First-principles data

| compound | space group | system | theory | remark | result |
|---|---|---|---|---|---|
| alpha-aluminum(III) oxide | R3̄c, rhombohedral | Fe substituting for Al, total magnetic moment 4 μB for q = -1 and 3 μB for q = -2 | HSE06 | such values missed their lab check | luminescence band width at 0 K for capture of a hole by the defect with charge -2 0.68 eV |
| TiO₂:Al (rutile, 2 Al_Ti + 1 V_O in 16 f.u.) | - | lowest arrangement found, (100) film at -1% biaxial strain, space group Cm, the ideal rutile cell's axes, single domain at 0 K and fixed strain | PBEsol | the same calculation in r2SCAN+rVV10 missed its lab check; the rutile cell can't hold a distortion that may lower it; the cell is polar, so this may be a frozen ferroelectric's response; undoped rutile TiO2 comes out much too soft | out-of-plane dielectric constant between fields of ±1 MV/cm 102; induced out-of-plane polarisation at a field of 1 MV/cm, in the stiffer sense 8.44 μC/cm2; stored energy density U (E = 1 MV/cm, out of plane, stiffer polarity) 3.75 J/cm³ |
| copper | Fm3̄m, cubic | Zn_Cu-O_i pair, 108-site cell, 1.98 Å separation, no common host neighbours, O with 5 Cu neighbours | r2SCAN | - | minimum O-Cu distance 1.98 angstrom |
| elementary step *H₂ → 2 *H on Ir(111) in the presence of 1.2 adsorbed EtCp per nm² | - | cell cross-section 1.61 nm^2 | RPBE//rev-vdW-DF2 | the saddle is mainly another motion than the bond's breaking; the clean surface's cell may differ in width; the clean surface's value is doubtful | ΔETS relative to the clean surface (gas-phase reference for both) 0.10 eV |
| short-circuited capacitor of tetragonal P4mm BaTiO₃(001) with TiC(001) electrodes | - | 16 cation planes thick, ending in TiO2 below and BaO above, rock-salt TiC strained to fit the film, abrupt single-domain model | PBEsol on r2SCAN+rVV10 geometries | not checked against measurements; the electrode is strained by up to 8.2%; a band edge may be pinned at the Fermi level; sensitive to the k-mesh; carriers spilled into the film in r2SCAN+rVV10, so barriers and fields reflect a pinned band edge, not the interface; such voltages were far off in lab checks, mostly with the wrong sign | built-in potential difference at zero D field (electron SBH, top minus bottom) -0.24 V |
| monoclinic hafnium(IV) oxide | - | Se substituting for O, 4-fold Hf-coordinated O site, mean distance 2.20 Å, total magnetic moment 0 μB for q = +6 and 1 μB for q = +5, metastable configuration for q = +6 | DD-r2SCAN | it has rearranged away from the named sites; a lower electronic state was found; one charge is never the lowest (negative U); an unsure charge correction; such values missed their lab check | E(q = +6, Req of q = +5) − E(q = +6, Req of q = +6) 1.90 eV; E(q = +5, Req of q = +6) − E(q = +5, Req of q = +5) 3.28 eV |
| hydroxylated α-cristobalite SiO₂(101) (single silanols, 4.9 OH/nm²) | - | Mo atom (in C10H24MoN3; bonded to 3 N, and to O of the surface) of the adsorbed product of the step O-H* + Mo(NtBu)2(NMe2)2 → O-Mo(NtBu)2(NMe2)* + HNMe2, surface coverage 0.61 nm⁻² | HSE06 ΔSCF on r2SCAN+rVV10 geometries | its lab check passed, but had no case like this; its calibration, in a metal, may not carry over; the product may have lower forms; less sure for a transition metal in a compound | Mo 3d5/2 binding energy (referenced to the vacuum level of the adsorbate-free surface, calibrated to one measured line) 236.74 eV |
| gas-phase dissociative ionization e⁻ + NEt → C2H5 + N⁺ + 2 e⁻ | - | parent molecule: ethylnitrene | B2GP-PLYP-D3(BJ)//ωB97X-D3(BJ) | not checked against measurements | Eth (thermochemical, 0 K) 17.54 eV |
| gas-phase reaction Ti(OMe)3(OEt) → Ti(OMe)2(OEt) + OMe | - | - | a collision-limit estimate on CCSD(T)//PBE0-D3(BJ) | not checked against measurements | maximum possible log10 k∞ at 200 °C, k∞ in s⁻¹ -24.1; maximum possible log10 k∞ at 300 °C, k∞ in s⁻¹ -16.4; maximum possible log10 k∞ at 400 °C, k∞ in s⁻¹ -11.0 |
| acid hydrolysis of the B-O bond in B(OH)₂-OSi(OH)₃ (a borosilicate glass cluster model) with H₃O⁺ in aqueous solution | - | 1 M etchant, 3 more waters treated explicitly, associative channel, distinct from the lowest-lying path found | LC-ωPBE-D3(BJ)/SMD//B3LYP-D4 | this method missed its lab check; probably too high, as the hydronium must stay beside the bond | maximum Gibbs energy rise from the reactants or any minimum to a later transition state at 25 °C 73.2 kJ mol⁻¹ |
| the reaction CH2C(O)CHCCHC* → CCHCCHCO* + CH2* on Rh(111) | - | - | r2SCAN+rVV10//rev-vdW-DF2 | not checked against measurements; the slab's lower magnetic state isn't used | energy of reaction with all species adsorbed separately 0.15 eV |
| gaseous C5Me5H | - | name: pentamethylcyclopentadiene | ωB97M-V//ωB97X-D3(BJ) | - | vertical ionisation energy (VIE) 7.25 eV; adiabatic ionization potential 7.01 eV |
| gas-phase reaction ZrCl3(OiPr) → ZrHCl3 + Me2CO | - | - | ωB97M-V//PBE0-D3(BJ) | not checked against measurements | reaction enthalpy at 298 K 255.6 kJ mol⁻¹; ΔGr at 298 K and 1 bar 207 kJ mol⁻¹; ΔGr at 500 K and 1 bar 173 kJ mol⁻¹; ΔGr at 700 K and 1 bar 138 kJ mol⁻¹ |
| moly disilicide | I4/mmm, tetragonal | fluorine displaced off-center from the molybdenum lattice site | r2SCAN | not checked against measurements | ΔEf relative to the most stable F site (Mo-rich limit set by E_f = 0 for a native defect) 5.07 eV; ΔEf relative to the most stable F site (Si-rich limit set by E_f = 0 for a native defect) 0.00 eV; formation energy above that of the most favorable F site, for chemical potentials at the middle of their allowed range 0.64 eV |
| gas-phase dissociative electron attachment e⁻ + dmae → (CH3)2NCH2CH2⁻ + O | - | parent molecule: 2-dimethylaminoethoxyl radical | PBE0-D3(BJ)//ωB97X-D3(BJ) | not checked against measurements | Eth (thermochemical, 0 K) 4.01 eV |
| HF₂⁻ attack on a Ge(SiH₃)(OH)₂-SiH₃ cluster representing SiGe with Ge–Si bond rupture in aqueous medium | - | no further explicit waters, etchant at 1 mol/L, associative path | DLPNO-CCSD(T)/CBS//B3LYP-D4 plus ωB97M-V/SMD solvation | this method missed its lab check; the change with temperature is unreliable; with so few waters the separated reactants lie too high, so the etchant seems too reactive; ωB97M-V's barriers for Ge and SiGe are far above those from measured etch rates | log₁₀(k_TST/s⁻¹) per bond (80 °C, [etchant] = 1 M) -6.3 |
| amorphous WO3 with 4.1 OH per nm² (a model of tungsten's native oxide) | - | reaction butanal → C4H7O* + H* (as an enolate), 1.46 nm² cell, gas at 10 Pa | transition-state theory on r2SCAN+rVV10 | this method missed its lab check on sticking probabilities; a lower path may exist; one patch of a glass that a learned potential made; with estimated vibrations | log10 of the attempt frequency for reaction from the adsorbed state in s⁻¹ at 250 °C 11.7; base-10 logarithm of the unimolecular rate constant from the adsorbed state in s⁻¹ at 250 °C -0.4 |
| wurtzite gallium mononitride | - | N-site vacancy, most stable configuration of each charge state | DD-r2SCAN | not checked against measurements | donor level (+1/0) above Ev 3.32 eV; pressure coefficient of the (+1/0) transition level relative to the valence band maximum -5 meV/GPa; ∂(E_CBM − ε(+1/0))/∂P 42 meV/GPa |
| elementary step CN* -> C* + N* on the W(110) surface | - | - | harmonic transition-state theory on optB88-vdW//rev-vdW-DF2 | the same calculation in rev-vdW-DF2 missed its lab check on barriers | log10 of the forward rate constant in s⁻¹ at 200 °C -2.1; log10 of the forward rate constant in s⁻¹ at 300 °C 0.6; log10 of the forward rate constant in s⁻¹ at 400 °C 2.5; log10 of the reverse rate coefficient in s⁻¹ per surface site at 300 °C, for unit coverages of the reacting species -5.3 |
| β-Ga2O3 | C2/m | N on O's site next to a vacancy of O, charge -1, at a 4-fold site of O and a 3-fold site of O, C1 symmetry, local vibrational mode: the only one, mainly a stretch of Ga-N | HSE06 at r2SCAN's lattice | its lab check passed, but had no case like this; may lie within the host's longitudinal optical band | harmonic frequency 848 cm⁻¹ |
| aqueous hydrolysis of the silicon model compound Si(SiH₃)₂(OH)-SiH₃ at the Si-Si bond | - | microsolvated by 4 additional waters, in pure water, associative channel | ωB97M-V/C-PCM//B3LYP-D4 | this method missed its lab check; the change with temperature is unreliable | log₁₀(k_TST/s⁻¹) per bond (pure H₂O, 80 °C) -5.4; log₁₀(k_TST/s⁻¹) per bond (pure H₂O, 160 °C) -3.7 |
| reaction Al(CH3CH(CH2)CH3)2(EtCp)* → Al(CH3CH(CH2)CH3)(EtCp)* + CH3CH(CH2)CH3* on Al/Co-terminated CoAl(110) | - | - | optB88-vdW//rev-vdW-DF2 | the same calculation in rev-vdW-DF2 missed its lab check; the program warned about an electronic state | ETS − EIS, with the adsorbed reactant as initial state 0.29 eV; transition-state energy referenced to the vapour-phase reactant -2.63 eV |
| gas-phase DEA reaction SiClBr₃ + e⁻ → SiBr₃⁻ + Cl | - | - | ωB97M-V//ωB97X-D3(BJ) | not checked against measurements | Eth (thermochemical, 0 K) 1.35 eV |
| bare RuAl(110) | - | Cr atom (bonded to 6 C, and to 2 Al of the surface) of intact adsorbed Cr(CO)6, coverage 1.00 per nm² | r2SCAN on r2SCAN+rVV10 geometries | at best metastable, as a reacted form is lower | net Bader charge of the chromium atom in the ground state 1.05 e; Cr Bader charge (core-hole state, incl. hole charge) 0.79 e; increase in the adsorbate's Bader electron population with the core hole (an overestimate of the charge transfer) 0.96 |
| gas-phase dissociative electron attachment e⁻ + W(CO)4(CNMe) → W(CO)3(CNMe)⁻ + CO | - | CNMe: methyl isocyanide | ωB97M-V//ωB97X-D3(BJ) | not checked against measurements | Eth (thermochemical, 0 K) 0.38 eV |
| isolated neutral Rh–Sb atom pair | - | minimum-energy electronic state among those found | scalar-relativistic r2SCAN | - | ΔE from the lowest to the next-lowest electronic configuration found at R = 0.35 Å 0.80 eV; ΔE from the lowest to the next-lowest electronic configuration found at R = 0.45 Å 0.02 eV; ΔE from the lowest to the next-lowest electronic configuration found at R = 0.5 Å 0.14 eV; ΔE from the lowest to the next-lowest electronic configuration found at R = 0.6 Å 0.58 eV; ΔE from the lowest to the next-lowest electronic configuration found at R = 0.7 Å 0.90 eV; ΔE from the lowest to the next-lowest electronic configuration found at R = 0.9 Å 0.49 eV |
| Y in place of Hf at the head-to-tail 90° domain wall on (011) in polar orthorhombic (Pca21) HfO2 | - | a twin that exchanges b and c, by the operation (a,c,b), charge -1, defect at (0, 0, 0) of the non-polar parent's cell, one defect per 74 Å² of wall, wall moving with oxygen staying in its cation tetrahedron | LDA on r2SCAN+rVV10 geometries | not checked against measurements | Eb of the pristine domain wall (same wall area) 0.088 eV |
| SiCl₂I* ⟶ SiClI* + Cl* at the Si-terminated (011) facet of RhSi (MnP structure type, lattice constants b < a < c) | - | - | harmonic transition-state theory on r2SCAN+rVV10//rev-vdW-DF2 | the same calculation in rev-vdW-DF2 missed its lab check on barriers; the saddle has no imaginary mode on a rigid slab | log10 of the forward rate constant in s⁻¹ at 200 °C 11.8; log10 of the forward rate constant in s⁻¹ at 300 °C 11.9; log10 of the forward rate constant in s⁻¹ at 400 °C 12.0; log10 of the reverse rate coefficient in s⁻¹ per surface site at 300 °C, for unit coverages of the reacting species 5.8 |
| an isolated pair of neutral Ar and Ga atoms | - | lowest electronic state found, relative to the separate atoms | scalar-relativistic MP2 | not checked against measurements | pair interaction energy at an interatomic distance of 1.4 Å 19.22 eV; pair interaction energy at an interatomic distance of 1.5 Å 13.20 eV; pair interaction energy at an interatomic distance of 1.6 Å 9.159 eV; pair interaction energy at an interatomic distance of 1.8 Å 4.565 eV; pair interaction energy at an interatomic distance of 2 Å 2.356 eV; pair interaction energy at an interatomic distance of 2.2 Å 1.227 eV |
| gas-phase reaction of ScCl₃ with (CH₃)₃CNH₂ to form Sc((CH₃)₃CNH)Cl₂ by proton transfer and HCl elimination | - | - | ωB97M-V//ωB97X-D3(BJ) | this method missed its lab check on transition metals' reaction enthalpies | enthalpy of reaction at 298 K 84.2 kJ mol⁻¹; Gibbs free energy of reaction at 100 °C and 1 bar 93.7 kJ mol⁻¹; Gibbs free energy of reaction at 200 °C and 1 bar 96.5 kJ mol⁻¹; Gibbs free energy of reaction at 300 °C and 1 bar 99.2 kJ mol⁻¹; Gibbs free energy of reaction at 400 °C and 1 bar 101.9 kJ mol⁻¹ |
| ligand redistribution MoF₆(g) + AlH₃(g) → MoHF₅(g) + AlH₂F(g) | - | - | ωB97M-V//ωB97X-D3(BJ) | not checked against measurements | singlet TS enthalpy at 298 K with respect to the isolated reactants (step 1 of 2) -3.9 kJ mol⁻¹ |
| polar orthorhombic (Pca21) ZrO₂ with Ba on 3.12% of the cation sites and compensating vacancies on 1.56% of the O sites | - | (111) epitaxial film, +2% biaxial strain, alloy modeled by one Zr₃₁BaO₆₃ SQS, polarization reversal of 32 formula units along the lowest path found without constraints | HSE06 on r2SCAN+rVV10 geometries | - | calculated E_gap (at the transition state) 5.29 eV |